Calculated properties

1. reaction Mo(PhEt)2* → Mo(cyclo[C(CHCH3)CHCHCHCHCH])(PhEt)* + H* on Mo(321), PhEt: ethylbenzene: rev-vdW-DF2 (remark: this method missed its lab check) activation energy (E<sub>a</sub>) relative to the adsorbed reactant state 0.42 eV, transition-state energy relative to the gas-phase reactant -5.33 eV